DFT results

When polar orthorhombic (Pca2_1) ZrO2, La on 12.5% of cation sites, Ge on 6.25% of cation sites, compensating O vacancies on 3.12% of O sites (zero stress, single Zr26La4Ge2O62 SQS, single domain, axis 1 ∥ long axis, axis 3 ∥ P (fluorite reference)) is calculated with DFT-PBEsol (remark: not checked against measurements; the polar phase is strongly distorted; a more distorted form of the stress-free polar phase is lower), the piezoelectric constant e33 is -0.79 C m⁻², the piezoelectric constant e31 is -1.11 C m⁻², the piezoelectric constant e32 is -0.89 C m⁻², the piezoelectric constant e15 is 0.03 C m⁻² and the piezoelectric constant e24 is 0.97 C m⁻².

We ran r2SCAN+rVV10 on polar orthorhombic (Pca2_1) ZrO2, La on 3.12% of cation sites, Gd on 3.12% of cation sites, compensating O vacancies on 1.56% of O sites (zero stress, single Zr30LaGdO63 SQS, single domain, axis 1 ∥ long axis, axis 3 ∥ P (fluorite reference)) (remark: not checked against measurements) and found that its piezoelectric constant e33 is -1.76 C m⁻², its piezoelectric constant e31 is -1.50 C m⁻², its piezoelectric constant e32 is -2.03 C m⁻², its piezoelectric constant e15 is -0.23 C m⁻² and its piezoelectric constant e24 is 0.68 C m⁻².

We ran r2SCAN+rVV10 on Sc-substituted wurtzite GaN (8.33% cation-site substitution) ((0001) layer biaxially strained by +3%, one quasi-random Ga44Sc4N48 structure, one polar domain) (remark: not checked against measurements) and found that its piezoelectric constant e33 is 1.52 C m⁻², its piezoelectric constant e31 is -0.21 C m⁻², its piezoelectric constant e15 is -0.14 C m⁻² and its e31,f is -0.71 C m⁻².

We ran r2SCAN+rVV10 on wurtzite AlN alloyed with Ca and Ti at 8.33% and 8.33% of the cation sites, respectively ((0001) layer biaxially strained by 0%, one quasi-random Al40Ca4Ti4N48 structure, one polar domain) (remark: not checked against measurements) and found that its piezoelectric constant e33 is 1.67 C m⁻², its piezoelectric constant e31 is -0.55 C m⁻², its piezoelectric constant e15 is -0.32 C m⁻² and its e31,f is -1.21 C m⁻².

When La-substituted wurtzite Ga0.75Sc0.25N (2.08% cation-site substitution) (0 GPa, Ga35Sc12LaN48 quasirandom supercell, single configuration, one polar domain) is calculated with DFT-PBEsol (remark: not checked against measurements), the piezoelectric constant e33 is 1.56 C m⁻², the piezoelectric constant e31 is -0.51 C m⁻², the piezoelectric constant e15 is -0.31 C m⁻² and the e31,f is -1.23 C m⁻².

We ran DFT-PBEsol on the polar Pca2₁ phase of HfO2 doped with N on 3.12% of anion sites and compensated by vacancies on 1.56% of O sites ((111) thin film biaxially strained by 0%, Hf32O61N2 simulation cell, single-domain state, x_1 along the long axis, x_3 along P measured from fluorite) (remark: not checked against measurements) and found that its piezoelectric constant e33 is -1.08 C m⁻², its piezoelectric constant e31 is -1.38 C m⁻², its piezoelectric constant e32 is -1.26 C m⁻², its piezoelectric constant e15 is -0.19 C m⁻² and its piezoelectric constant e24 is 0.64 C m⁻².

When polar orthorhombic ZrO2 doped with 6.25% Sc (cation-site basis) with both compensating (1.56%) and uncompensated (3.12%) vacancies on the O sites (zero stress, single Zr30Sc2O61 SQS, single domain, axis 1 ∥ long axis, axis 3 ∥ P (fluorite reference)) is calculated with r2SCAN+rVV10 (remark: not checked against measurements), the piezoelectric constant e33 is -1.90 C m⁻², the piezoelectric constant e31 is -1.30 C m⁻², the piezoelectric constant e32 is -1.70 C m⁻², the piezoelectric constant e15 is -0.17 C m⁻² and the piezoelectric constant e24 is 0.69 C m⁻².

We ran DFT-r2SCAN on polar orthorhombic (Pca21) Hf0.5Zr0.5O2 with Al on 3.12% of the cation sites, Sc on 3.12% of the cation sites and compensating vacancies on 1.56% of the O sites (stress-free, one quasi-random Hf15Zr15AlScO63 cell, single domain, axis 1 the long one and 3 along the polarization as counted from fluorite) (remark: not checked against measurements) and found that its piezoelectric constant e33 is -1.36 C m⁻², its piezoelectric constant e31 is -1.98 C m⁻², its piezoelectric constant e32 is -1.61 C m⁻², its piezoelectric constant e15 is -0.28 C m⁻² and its piezoelectric constant e24 is 0.69 C m⁻².

When wurtzite GaN with Zn on 8.33% of the cation sites and Ti on 8.33% of the cation sites ((0001) film at -2% biaxial strain, one quasi-random Ga40Zn4Ti4N48 cell, single domain) is calculated with DFT (LDA) (remark: not checked against measurements), the piezoelectric constant e33 is 0.64 C m⁻², the piezoelectric constant e31 is -0.65 C m⁻², the piezoelectric constant e15 is -0.37 C m⁻² and the e31,f is -0.84 C m⁻².

When Pca2₁ HfO2 with 6.25% Al on cation sites, compensated by vacancies on 1.56% of O sites ((001) thin film under -3% epitaxial strain, equal biaxial, one Hf30Al2O63 SQS supercell, single-domain, Cartesian 1 along the longest lattice vector of the polar cell, 3 along +P with fluorite as the zero of polarization) is calculated with DFT-PBEsol (remark: not checked against measurements), the piezoelectric constant e33 is 0.05 C m⁻², the piezoelectric constant e31 is 0.18 C m⁻², the piezoelectric constant e32 is -1.50 C m⁻², the piezoelectric constant e15 is 0.21 C m⁻² and the piezoelectric constant e24 is 1.10 C m⁻².

We ran DFT (LDA) on B-substituted wurtzite AlN (6.25% cation-site substitution) (0 GPa, Al45B3N48 quasirandom supercell, single configuration, one polar domain) (remark: not checked against measurements) and found that its piezoelectric constant e33 is 1.59 C m⁻², its piezoelectric constant e31 is -0.64 C m⁻², its piezoelectric constant e15 is -0.32 C m⁻² and its e31,f is -1.12 C m⁻².

We ran DFT (LDA) on Hf0.5Zr0.5O2:(Al,F) in the polar Pca2₁ phase, 3.12% cation-site Al and 1.56% anion-site F (zero stress, single Zr16Hf15AlO63F SQS, single domain, axis 1 ∥ long axis, axis 3 ∥ P (fluorite reference)) (remark: not checked against measurements) and found that its piezoelectric constant e33 is -1.62 C m⁻², its piezoelectric constant e31 is -1.42 C m⁻², its piezoelectric constant e32 is -1.59 C m⁻², its piezoelectric constant e15 is -0.23 C m⁻² and its piezoelectric constant e24 is 0.71 C m⁻².

We ran r2SCAN+rVV10 on wurtzite Zn0.67Mg0.33O doped with Al (12.5% of cation sites), charge-compensated by cation vacancies (6.25% of cation sites) (0 GPa, Zn23Mg16Al6O48 quasirandom supercell, single configuration, one polar domain) (remark: not checked against measurements) and found that its piezoelectric constant e33 is 1.64 C m⁻², its piezoelectric constant e31 is -0.62 C m⁻², its piezoelectric constant e15 is -0.43 C m⁻² and its e31,f is -1.61 C m⁻².

We ran DFT-r2SCAN on polar orthorhombic (Pca2_1) Hf0.5Zr0.5O2, Y on 6.25% of cation sites, Ce on 3.12% of cation sites, compensating O vacancies on 1.56% of O sites (zero stress, single Zr15Hf14Y2CeO63 SQS, single domain, axis 1 ∥ long axis, axis 3 ∥ P (fluorite reference)) (remark: not checked against measurements) and found that its piezoelectric constant e33 is -1.23 C m⁻², its piezoelectric constant e31 is -1.46 C m⁻², its piezoelectric constant e32 is -1.56 C m⁻², its piezoelectric constant e15 is -0.19 C m⁻² and its piezoelectric constant e24 is 0.64 C m⁻².

We ran DFT-PBEsol on Pca2₁ HfO2 with 12.5% Cr on cation sites, compensated by vacancies on 3.12% of O sites (zero stress, single Hf28Cr4O62 SQS, single domain, axis 1 ∥ long axis, axis 3 ∥ P (fluorite reference)) (remark: not checked against measurements) and found that its piezoelectric constant e33 is -1.05 C m⁻², its piezoelectric constant e31 is -1.12 C m⁻², its piezoelectric constant e32 is -1.14 C m⁻², its piezoelectric constant e15 is -0.16 C m⁻² and its piezoelectric constant e24 is 0.53 C m⁻².

When Y-substituted wurtzite Al0.67Sc0.33N (8.33% cation-site substitution) ((0001) layer biaxially strained by +1%, one quasi-random Al28Sc16Y4N48 structure, one polar domain) is calculated with DFT (LDA) (remark: not checked against measurements), the piezoelectric constant e33 is 3.36 C m⁻², the piezoelectric constant e31 is -0.85 C m⁻², the piezoelectric constant e15 is -0.22 C m⁻² and the e31,f is -3.89 C m⁻².

When Pca2₁ Hf0.5Zr0.5O2 with 6.25% Ba on cation sites, compensated by vacancies on 3.12% of O sites ((001) thin film under -2% epitaxial strain, equal biaxial, one Hf15Zr15Ba2O62 SQS supercell, single-domain, Cartesian 1 along the longest lattice vector of the polar cell, 3 along +P with fluorite as the zero of polarization) is calculated with r2SCAN+rVV10 (remark: not checked against measurements; functionals disagree widely), the piezoelectric constant e33 is -1.04 C m⁻².

When Lu-substituted wurtzite AlN (8.33% cation-site substitution) ((0001) layer biaxially strained by +1%, one quasi-random Al44Lu4N48 structure, one polar domain) is calculated with DFT-r2SCAN (remark: not checked against measurements), the piezoelectric constant e33 is 1.87 C m⁻², the piezoelectric constant e31 is -0.58 C m⁻², the piezoelectric constant e15 is -0.22 C m⁻² and the e31,f is -1.26 C m⁻².

We ran r2SCAN+rVV10 on wurtzite Al0.67Sc0.33N alloyed with Mg and Hf at 8.33% and 8.33% of the cation sites, respectively (0 GPa, Al24Sc16Hf4Mg4N48 quasirandom supercell, single configuration, one polar domain) (remark: not checked against measurements) and found that its piezoelectric constant e33 is 3.44 C m⁻², its piezoelectric constant e31 is -0.82 C m⁻², its piezoelectric constant e15 is -0.18 C m⁻² and its e31,f is -4.19 C m⁻².

We ran DFT-PBEsol on wurtzite AlN alloyed with Zn and Ti at 16.7% and 16.7% of the cation sites, respectively ((0001) layer biaxially strained by -3%, one quasi-random Al32Zn8Ti8N48 structure, one polar domain) (remark: not checked against measurements) and found that its piezoelectric constant e33 is 0.92 C m⁻², its piezoelectric constant e31 is -0.73 C m⁻², its piezoelectric constant e15 is -0.46 C m⁻² and its e31,f is -1.07 C m⁻².

We ran DFT (LDA) on Er-substituted wurtzite GaN (50% cation-site substitution) (0 GPa, Ga24Er24N48 quasirandom supercell, single configuration, one polar domain) (remark: not checked against measurements) and found that its piezoelectric constant e33 is 2.50 C m⁻², its piezoelectric constant e31 is -0.52 C m⁻², its piezoelectric constant e15 is -0.15 C m⁻² and its e31,f is -2.37 C m⁻².

When silicon-doped Hf0.5Zr0.5O2 in the polar Pca2_1 phase, Si on 6.25% of cation sites ((001) thin film under -2% epitaxial strain, equal biaxial, one Hf15Zr15Si2O64 SQS supercell, single-domain, Cartesian 1 along the longest lattice vector of the polar cell, 3 along +P with fluorite as the zero of polarization) is calculated with r2SCAN+rVV10 (remark: not checked against measurements), the piezoelectric constant e33 is -1.21 C m⁻², the piezoelectric constant e31 is -1.36 C m⁻², the piezoelectric constant e32 is -1.76 C m⁻², the piezoelectric constant e15 is -0.17 C m⁻² and the piezoelectric constant e24 is 1.02 C m⁻².

We ran DFT-r2SCAN on Pca2₁ HfO2 with 18.8% Fe on cation sites, compensated by vacancies on 4.69% of O sites (zero stress, single Hf26Fe6O61 SQS, single domain, axis 1 ∥ long axis, axis 3 ∥ P (fluorite reference)) (remark: not checked against measurements) and found that its piezoelectric constant e33 is -1.38 C m⁻², its piezoelectric constant e31 is -1.82 C m⁻², its piezoelectric constant e32 is -1.39 C m⁻², its piezoelectric constant e15 is -0.17 C m⁻² and its piezoelectric constant e24 is 0.53 C m⁻².

We ran DFT-HSE06 on wurtzite AlN alloyed with B and Lu at 4.17% and 4.17% of the cation sites, respectively (0 GPa, Al44B2Lu2N48 quasirandom supercell, single configuration, one polar domain) (remark: not checked against measurements) and found that its piezoelectric constant e33 is 1.55 C m⁻², its piezoelectric constant e31 is -0.59 C m⁻², its piezoelectric constant e15 is -0.30 C m⁻² and its e31,f is -1.08 C m⁻².